First-principles data

β-MgCl2 (P-3m1, #164) was studied in r2SCAN+rVV10, where its phonon contribution to the Helmholtz free energy (T = 50 K) equals 38 meV atom⁻¹, its phonon contribution to the Helmholtz free energy (T = 100 K) equals 35 meV atom⁻¹, its phonon contribution to the Helmholtz free energy (T = 200 K) equals 20 meV atom⁻¹, its phonon contribution to the Helmholtz free energy (T = 298 K) equals -5 meV atom⁻¹, its phonon contribution to the Helmholtz free energy (T = 600 K) equals -124 meV atom⁻¹ and its phonon contribution to the Helmholtz free energy (T = 1000 K) equals -340 meV atom⁻¹.
CaSnO3 (R-3) was studied in r2SCAN, where its phonon contribution to the Helmholtz free energy (T = 50 K) equals 64 meV atom⁻¹, its phonon contribution to the Helmholtz free energy (T = 100 K) equals 63 meV atom⁻¹, its phonon contribution to the Helmholtz free energy (T = 200 K) equals 55 meV atom⁻¹, its phonon contribution to the Helmholtz free energy (T = 298 K) equals 39 meV atom⁻¹, its phonon contribution to the Helmholtz free energy (T = 600 K) equals -46 meV atom⁻¹ and its phonon contribution to the Helmholtz free energy (T = 1000 K) equals -214 meV atom⁻¹.
ZnNbO3F (C2/m, #12) was studied in r2SCAN, where its phonon contribution to the Helmholtz free energy (T = 50 K) equals 64 meV atom⁻¹, its phonon contribution to the Helmholtz free energy (T = 100 K) equals 62 meV atom⁻¹, its phonon contribution to the Helmholtz free energy (T = 200 K) equals 52 meV atom⁻¹, its phonon contribution to the Helmholtz free energy (T = 298 K) equals 34 meV atom⁻¹, its phonon contribution to the Helmholtz free energy (T = 600 K) equals -58 meV atom⁻¹ and its phonon contribution to the Helmholtz free energy (T = 1000 K) equals -235 meV atom⁻¹.
chalcopyrite ZnSnP2 (I-42d) was studied in r2SCAN, where its phonon contribution to the Helmholtz free energy (T = 50 K) equals 40 meV atom⁻¹, its phonon contribution to the Helmholtz free energy (T = 100 K) equals 37 meV atom⁻¹, its phonon contribution to the Helmholtz free energy (T = 200 K) equals 21 meV atom⁻¹, its phonon contribution to the Helmholtz free energy (T = 298 K) equals -4 meV atom⁻¹, its phonon contribution to the Helmholtz free energy (T = 600 K) equals -124 meV atom⁻¹ and its phonon contribution to the Helmholtz free energy (T = 1000 K) equals -341 meV atom⁻¹.
Within r2SCAN, HfPdAs (P-62m, #189) is found to have a phonon contribution to the Helmholtz free energy (T = 50 K) of 24 meV atom⁻¹, a phonon contribution to the Helmholtz free energy (T = 100 K) of 18 meV atom⁻¹, a phonon contribution to the Helmholtz free energy (T = 200 K) of -6 meV atom⁻¹, a phonon contribution to the Helmholtz free energy (T = 298 K) of -42 meV atom⁻¹, a phonon contribution to the Helmholtz free energy (T = 600 K) of -196 meV atom⁻¹ and a phonon contribution to the Helmholtz free energy (T = 1000 K) of -459 meV atom⁻¹.
Ca2NF (Fd-3m, #227) was studied in r2SCAN, where its phonon contribution to the Helmholtz free energy (T = 50 K) equals 48 meV atom⁻¹, its phonon contribution to the Helmholtz free energy (T = 100 K) equals 46 meV atom⁻¹, its phonon contribution to the Helmholtz free energy (T = 200 K) equals 35 meV atom⁻¹, its phonon contribution to the Helmholtz free energy (T = 298 K) equals 15 meV atom⁻¹, its phonon contribution to the Helmholtz free energy (T = 600 K) equals -87 meV atom⁻¹ and its phonon contribution to the Helmholtz free energy (T = 1000 K) equals -281 meV atom⁻¹.
AlMoO(PO4)2 (P4/ncc) was studied in r2SCAN+U, where its phonon contribution to the Helmholtz free energy (T = 50 K) equals 96 meV atom⁻¹, its phonon contribution to the Helmholtz free energy (T = 100 K) equals 95 meV atom⁻¹, its phonon contribution to the Helmholtz free energy (T = 200 K) equals 87 meV atom⁻¹, its phonon contribution to the Helmholtz free energy (T = 298 K) equals 73 meV atom⁻¹, its phonon contribution to the Helmholtz free energy (T = 600 K) equals 0.0 meV atom⁻¹ and its phonon contribution to the Helmholtz free energy (T = 1000 K) equals -147 meV atom⁻¹.
Ruddlesden-Popper K3Ni2F7 was studied in r2SCAN+U, where its phonon contribution to the Helmholtz free energy (T = 50 K) equals 42 meV atom⁻¹, its phonon contribution to the Helmholtz free energy (T = 100 K) equals 39 meV atom⁻¹, its phonon contribution to the Helmholtz free energy (T = 200 K) equals 25 meV atom⁻¹, its phonon contribution to the Helmholtz free energy (T = 298 K) equals 1 meV atom⁻¹, its phonon contribution to the Helmholtz free energy (T = 600 K) equals -113 meV atom⁻¹ and its phonon contribution to the Helmholtz free energy (T = 1000 K) equals -323 meV atom⁻¹.
Within r2SCAN, half-Heusler DyPtSb is found to have a phonon contribution to the Helmholtz free energy (T = 50 K) of 21 meV atom⁻¹, a phonon contribution to the Helmholtz free energy (T = 100 K) of 15 meV atom⁻¹, a phonon contribution to the Helmholtz free energy (T = 200 K) of -11 meV atom⁻¹, a phonon contribution to the Helmholtz free energy (T = 298 K) of -48 meV atom⁻¹, a phonon contribution to the Helmholtz free energy (T = 600 K) of -207 meV atom⁻¹ and a phonon contribution to the Helmholtz free energy (T = 1000 K) of -477 meV atom⁻¹.
Within r2SCAN+rVV10, Y2ScIn3Se6 (C2/m) is found to have a phonon contribution to the Helmholtz free energy (T = 50 K) of 20 meV atom⁻¹, a phonon contribution to the Helmholtz free energy (T = 100 K) of 12 meV atom⁻¹, a phonon contribution to the Helmholtz free energy (T = 200 K) of -16 meV atom⁻¹, a phonon contribution to the Helmholtz free energy (T = 298 K) of -56 meV atom⁻¹, a phonon contribution to the Helmholtz free energy (T = 600 K) of -223 meV atom⁻¹ and a phonon contribution to the Helmholtz free energy (T = 1000 K) of -505 meV atom⁻¹.
huntite-type LaSc3(BO3)4 was studied in r2SCAN, where its phonon contribution to the Helmholtz free energy (T = 50 K) equals 97 meV atom⁻¹, its phonon contribution to the Helmholtz free energy (T = 100 K) equals 95 meV atom⁻¹, its phonon contribution to the Helmholtz free energy (T = 200 K) equals 88 meV atom⁻¹, its phonon contribution to the Helmholtz free energy (T = 298 K) equals 75 meV atom⁻¹, its phonon contribution to the Helmholtz free energy (T = 600 K) equals 5 meV atom⁻¹ and its phonon contribution to the Helmholtz free energy (T = 1000 K) equals -139 meV atom⁻¹.
Within r2SCAN, RuPSe (P2_1/c, #14) is found to have a phonon contribution to the Helmholtz free energy (T = 50 K) of 47 meV atom⁻¹, a phonon contribution to the Helmholtz free energy (T = 100 K) of 46 meV atom⁻¹, a phonon contribution to the Helmholtz free energy (T = 200 K) of 35 meV atom⁻¹, a phonon contribution to the Helmholtz free energy (T = 298 K) of 16 meV atom⁻¹, a phonon contribution to the Helmholtz free energy (T = 600 K) of -85 meV atom⁻¹ and a phonon contribution to the Helmholtz free energy (T = 1000 K) of -276 meV atom⁻¹.
Within r2SCAN+rVV10, WMo3Te2Se6 (P3m1) is found to have a phonon contribution to the Helmholtz free energy (T = 50 K) of 35 meV atom⁻¹, a phonon contribution to the Helmholtz free energy (T = 100 K) of 31 meV atom⁻¹, a phonon contribution to the Helmholtz free energy (T = 200 K) of 15 meV atom⁻¹, a phonon contribution to the Helmholtz free energy (T = 298 K) of -12 meV atom⁻¹, a phonon contribution to the Helmholtz free energy (T = 600 K) of -138 meV atom⁻¹ and a phonon contribution to the Helmholtz free energy (T = 1000 K) of -363 meV atom⁻¹.
GdCuO2 (P6_3/mmc, #194) was studied in r2SCAN, where its phonon contribution to the Helmholtz free energy (T = 50 K) equals 52 meV atom⁻¹, its phonon contribution to the Helmholtz free energy (T = 100 K) equals 49 meV atom⁻¹, its phonon contribution to the Helmholtz free energy (T = 200 K) equals 34 meV atom⁻¹, its phonon contribution to the Helmholtz free energy (T = 298 K) equals 10 meV atom⁻¹, its phonon contribution to the Helmholtz free energy (T = 600 K) equals -100 meV atom⁻¹ and its phonon contribution to the Helmholtz free energy (T = 1000 K) equals -304 meV atom⁻¹.
Within r2SCAN+U, BaFeTeO6 (P312, #149) (remark: Force constants that were fitted to randomly displaced supercells do give a clearly imaginary mode, which these waves may have missed) is found to have a phonon contribution to the Helmholtz free energy (T = 50 K) of 66 meV atom⁻¹, a phonon contribution to the Helmholtz free energy (T = 100 K) of 64 meV atom⁻¹, a phonon contribution to the Helmholtz free energy (T = 200 K) of 53 meV atom⁻¹, a phonon contribution to the Helmholtz free energy (T = 298 K) of 36 meV atom⁻¹, a phonon contribution to the Helmholtz free energy (T = 600 K) of -55 meV atom⁻¹ and a phonon contribution to the Helmholtz free energy (T = 1000 K) of -230 meV atom⁻¹.
Within r2SCAN+U, cobaltkieserite (CoSO4·H2O) is found to have a phonon contribution to the Helmholtz free energy (T = 50 K) of 140 meV atom⁻¹, a phonon contribution to the Helmholtz free energy (T = 100 K) of 139 meV atom⁻¹, a phonon contribution to the Helmholtz free energy (T = 200 K) of 132 meV atom⁻¹, a phonon contribution to the Helmholtz free energy (T = 298 K) of 120 meV atom⁻¹, a phonon contribution to the Helmholtz free energy (T = 600 K) of 55 meV atom⁻¹ and a phonon contribution to the Helmholtz free energy (T = 1000 K) of -78 meV atom⁻¹.
Within r2SCAN, Ba4InIrO8 (Cmmm, #65) is found to have a phonon contribution to the Helmholtz free energy (T = 50 K) of 48 meV atom⁻¹, a phonon contribution to the Helmholtz free energy (T = 100 K) of 45 meV atom⁻¹, a phonon contribution to the Helmholtz free energy (T = 200 K) of 30 meV atom⁻¹, a phonon contribution to the Helmholtz free energy (T = 298 K) of 5 meV atom⁻¹, a phonon contribution to the Helmholtz free energy (T = 600 K) of -108 meV atom⁻¹ and a phonon contribution to the Helmholtz free energy (T = 1000 K) of -316 meV atom⁻¹.
Within r2SCAN+rVV10, Ba2HBr2F (P-4m2, #115) is found to have a phonon contribution to the Helmholtz free energy (T = 50 K) of 43 meV atom⁻¹, a phonon contribution to the Helmholtz free energy (T = 100 K) of 38 meV atom⁻¹, a phonon contribution to the Helmholtz free energy (T = 200 K) of 15 meV atom⁻¹, a phonon contribution to the Helmholtz free energy (T = 298 K) of -17 meV atom⁻¹, a phonon contribution to the Helmholtz free energy (T = 600 K) of -155 meV atom⁻¹ and a phonon contribution to the Helmholtz free energy (T = 1000 K) of -394 meV atom⁻¹.
GeAsTe3 (P21/m) was studied in r2SCAN+rVV10, where its phonon contribution to the Helmholtz free energy (T = 50 K) equals 17 meV atom⁻¹, its phonon contribution to the Helmholtz free energy (T = 100 K) equals 10 meV atom⁻¹, its phonon contribution to the Helmholtz free energy (T = 200 K) equals -20 meV atom⁻¹, its phonon contribution to the Helmholtz free energy (T = 298 K) equals -62 meV atom⁻¹, its phonon contribution to the Helmholtz free energy (T = 600 K) equals -234 meV atom⁻¹ and its phonon contribution to the Helmholtz free energy (T = 1000 K) equals -523 meV atom⁻¹.
Ca5Si3 (I4/mcm, #140) was studied in r2SCAN, where its phonon contribution to the Helmholtz free energy (T = 50 K) equals 33 meV atom⁻¹, its phonon contribution to the Helmholtz free energy (T = 100 K) equals 30 meV atom⁻¹, its phonon contribution to the Helmholtz free energy (T = 200 K) equals 13 meV atom⁻¹, its phonon contribution to the Helmholtz free energy (T = 298 K) equals -15 meV atom⁻¹, its phonon contribution to the Helmholtz free energy (T = 600 K) equals -142 meV atom⁻¹ and its phonon contribution to the Helmholtz free energy (T = 1000 K) equals -370 meV atom⁻¹.
Sm(HCO2)3 (R3m) was studied in r2SCAN, where its phonon contribution to the Helmholtz free energy (T = 50 K) equals 155 meV atom⁻¹, its phonon contribution to the Helmholtz free energy (T = 100 K) equals 154 meV atom⁻¹, its phonon contribution to the Helmholtz free energy (T = 200 K) equals 146 meV atom⁻¹, its phonon contribution to the Helmholtz free energy (T = 298 K) equals 133 meV atom⁻¹, its phonon contribution to the Helmholtz free energy (T = 600 K) equals 66 meV atom⁻¹ and its phonon contribution to the Helmholtz free energy (T = 1000 K) equals -65 meV atom⁻¹.
Ba4Cu2Sc2O9 (Fmmm, #69) was studied in r2SCAN, where its phonon contribution to the Helmholtz free energy (T = 50 K) equals 49 meV atom⁻¹, its phonon contribution to the Helmholtz free energy (T = 100 K) equals 47 meV atom⁻¹, its phonon contribution to the Helmholtz free energy (T = 200 K) equals 33 meV atom⁻¹, its phonon contribution to the Helmholtz free energy (T = 298 K) equals 10 meV atom⁻¹, its phonon contribution to the Helmholtz free energy (T = 600 K) equals -100 meV atom⁻¹ and its phonon contribution to the Helmholtz free energy (T = 1000 K) equals -302 meV atom⁻¹.
BaHfSe3 (P-1, #2) was studied in r2SCAN+rVV10, where its phonon contribution to the Helmholtz free energy (T = 50 K) equals 19 meV atom⁻¹, its phonon contribution to the Helmholtz free energy (T = 100 K) equals 11 meV atom⁻¹, its phonon contribution to the Helmholtz free energy (T = 200 K) equals -18 meV atom⁻¹, its phonon contribution to the Helmholtz free energy (T = 298 K) equals -60 meV atom⁻¹, its phonon contribution to the Helmholtz free energy (T = 600 K) equals -230 meV atom⁻¹ and its phonon contribution to the Helmholtz free energy (T = 1000 K) equals -517 meV atom⁻¹.
Within r2SCAN+rVV10, Rb3KNa2Bi2 (P3m1, #156) is found to have a phonon contribution to the Helmholtz free energy (T = 50 K) of 12 meV atom⁻¹, a phonon contribution to the Helmholtz free energy (T = 100 K) of 2 meV atom⁻¹, a phonon contribution to the Helmholtz free energy (T = 200 K) of -34 meV atom⁻¹, a phonon contribution to the Helmholtz free energy (T = 298 K) of -82 meV atom⁻¹, a phonon contribution to the Helmholtz free energy (T = 600 K) of -274 meV atom⁻¹ and a phonon contribution to the Helmholtz free energy (T = 1000 K) of -589 meV atom⁻¹.
ZnNiMnF6 (P-31c) was studied in r2SCAN+U, where its phonon contribution to the Helmholtz free energy (T = 50 K) equals 49 meV atom⁻¹, its phonon contribution to the Helmholtz free energy (T = 100 K) equals 47 meV atom⁻¹, its phonon contribution to the Helmholtz free energy (T = 200 K) equals 36 meV atom⁻¹, its phonon contribution to the Helmholtz free energy (T = 298 K) equals 15 meV atom⁻¹, its phonon contribution to the Helmholtz free energy (T = 600 K) equals -87 meV atom⁻¹ and its phonon contribution to the Helmholtz free energy (T = 1000 K) equals -280 meV atom⁻¹.
Within r2SCAN, Nd2S3 (Pnma) is found to have a phonon contribution to the Helmholtz free energy (T = 50 K) of 33 meV atom⁻¹, a phonon contribution to the Helmholtz free energy (T = 100 K) of 30 meV atom⁻¹, a phonon contribution to the Helmholtz free energy (T = 200 K) of 12 meV atom⁻¹, a phonon contribution to the Helmholtz free energy (T = 298 K) of -17 meV atom⁻¹, a phonon contribution to the Helmholtz free energy (T = 600 K) of -146 meV atom⁻¹ and a phonon contribution to the Helmholtz free energy (T = 1000 K) of -377 meV atom⁻¹.
Within r2SCAN, MgAl2O4 (P3m1, #156) is found to have a phonon contribution to the Helmholtz free energy (T = 50 K) of 88 meV atom⁻¹, a phonon contribution to the Helmholtz free energy (T = 100 K) of 88 meV atom⁻¹, a phonon contribution to the Helmholtz free energy (T = 200 K) of 84 meV atom⁻¹, a phonon contribution to the Helmholtz free energy (T = 298 K) of 76 meV atom⁻¹, a phonon contribution to the Helmholtz free energy (T = 600 K) of 17 meV atom⁻¹ and a phonon contribution to the Helmholtz free energy (T = 1000 K) of -114 meV atom⁻¹.
Within r2SCAN, Y3Ag2Al7 (R-3m, #166) is found to have a phonon contribution to the Helmholtz free energy (T = 50 K) of 37 meV atom⁻¹, a phonon contribution to the Helmholtz free energy (T = 100 K) of 34 meV atom⁻¹, a phonon contribution to the Helmholtz free energy (T = 200 K) of 18 meV atom⁻¹, a phonon contribution to the Helmholtz free energy (T = 298 K) of -8 meV atom⁻¹, a phonon contribution to the Helmholtz free energy (T = 600 K) of -130 meV atom⁻¹ and a phonon contribution to the Helmholtz free energy (T = 1000 K) of -350 meV atom⁻¹.
Within r2SCAN+rVV10, Cs3Tl2Cl9 (R-3c) is found to have a phonon contribution to the Helmholtz free energy (T = 50 K) of 20 meV atom⁻¹, a phonon contribution to the Helmholtz free energy (T = 100 K) of 12 meV atom⁻¹, a phonon contribution to the Helmholtz free energy (T = 200 K) of -18 meV atom⁻¹, a phonon contribution to the Helmholtz free energy (T = 298 K) of -59 meV atom⁻¹, a phonon contribution to the Helmholtz free energy (T = 600 K) of -230 meV atom⁻¹ and a phonon contribution to the Helmholtz free energy (T = 1000 K) of -516 meV atom⁻¹.
Within r2SCAN, URuGa (P-62m) is found to have a phonon contribution to the Helmholtz free energy (T = 50 K) of 21 meV atom⁻¹, a phonon contribution to the Helmholtz free energy (T = 100 K) of 15 meV atom⁻¹, a phonon contribution to the Helmholtz free energy (T = 200 K) of -11 meV atom⁻¹, a phonon contribution to the Helmholtz free energy (T = 298 K) of -49 meV atom⁻¹, a phonon contribution to the Helmholtz free energy (T = 600 K) of -209 meV atom⁻¹ and a phonon contribution to the Helmholtz free energy (T = 1000 K) of -480 meV atom⁻¹.
Within r2SCAN, Mg2InSbO6 (R3, #146) is found to have a phonon contribution to the Helmholtz free energy (T = 50 K) of 71 meV atom⁻¹, a phonon contribution to the Helmholtz free energy (T = 100 K) of 70 meV atom⁻¹, a phonon contribution to the Helmholtz free energy (T = 200 K) of 64 meV atom⁻¹, a phonon contribution to the Helmholtz free energy (T = 298 K) of 50 meV atom⁻¹, a phonon contribution to the Helmholtz free energy (T = 600 K) of -26 meV atom⁻¹ and a phonon contribution to the Helmholtz free energy (T = 1000 K) of -182 meV atom⁻¹.
Ag2HgSiSe3S (Cm, #8) was studied in r2SCAN+rVV10, where its phonon contribution to the Helmholtz free energy (T = 50 K) equals 27 meV atom⁻¹, its phonon contribution to the Helmholtz free energy (T = 100 K) equals 19 meV atom⁻¹, its phonon contribution to the Helmholtz free energy (T = 200 K) equals -10 meV atom⁻¹, its phonon contribution to the Helmholtz free energy (T = 298 K) equals -49 meV atom⁻¹, its phonon contribution to the Helmholtz free energy (T = 600 K) equals -212 meV atom⁻¹ and its phonon contribution to the Helmholtz free energy (T = 1000 K) equals -487 meV atom⁻¹.